Calculations on Ag3TlTiS4 (space group No. 215) with BEEF-vdW yield a lowest optical phonon at the zone centre (negative if imaginary) of 28.20 cm⁻¹.
With DFT (LDA), we obtain for ScTaS4 (space group No. 10) a density of states within about 0.2 eV of the Fermi level of 0.120 states/eV per atom, a shear modulus (Hill average) of 37.22 GPa, a Young's modulus (Hill average) of 89.56 GPa and a Poisson's ratio (Hill average) of 0.203.
Calculations on CuHf (space group No. 221) with DFT (LDA) yield a formation energy of -0.12 eV per atom.
With DFT-PBEsol, we obtain for beryllia (BeO) (space group No. 136) (ε_biax = -1% in the (001) plane) a static dielectric constant of 6.8. As measured, unstrained BeO (P63mc) has a static permittivity of 6.7 (at 10 GHz).
Calculations on BaCaMnZn2As2O2 (space group No. 107) with DFT-PBEsol yield a formation energy of -1.33 eV per atom.
Calculations on ordered Ti0.5Zr0.5O2 (space group No. 12) with DFT-PBEsol yield a volume of 13.2 Å³ per atom.
Calculations on CoVAl (space group No. 107) with MACE-MPA-0 (machine-learned potential) (remark: without LO-TO splitting) yield a highest zone-center phonon of 325 cm⁻¹.
With DFT-PBEsol, we obtain for TiPbSe (space group No. 129) a lowest optical phonon at the zone centre (negative if imaginary) of -48.25 cm⁻¹.